Calculated properties

rSCAN run on Zn₂SSe (R3m, rhombohedral), P atom occupying a S lattice site, 25% P doping finished: calculated largest eigenvalue gap in the neighborhood of the Fermi level = 1.952 eV, calculated energy gap between occupied and unoccupied states = 0.000 eV
HSE06@PBE run on aluminum indium gallium oxide (Al₂InGaO₆) (P3̄m1, trigonal), neutral missing O atom (next to 1 Al and 3 Ga), 30-atom supercell finished: calculated largest eigenvalue gap in the neighborhood of the Fermi level = 2.124 eV, calculated energy gap between occupied and unoccupied states = 2.124 eV
rev-vdW-DF2 run on titanium oxide (TiO₂) (Imma, orthorhombic), ε_biaxial = +3%, strain plane (100) finished: calculated largest eigenvalue gap in the neighborhood of the Fermi level = 2.224 eV, calculated energy gap between occupied and unoccupied states = 2.224 eV [lab value: unstrained TiO2 (phase not stated): band gap 3.0 eV (298 K)]
PBE0@PBE run on rubidium potassium tin oxide (RbKSn₂O₃) (R3̄m, rhombohedral), neutral K on the Rb site, +1% biaxial strain in the (0001) plane of the ordered structure, 28-atom supercell finished: calculated largest eigenvalue gap in the neighborhood of the Fermi level = 2.661 eV, calculated energy gap between occupied and unoccupied states = 2.661 eV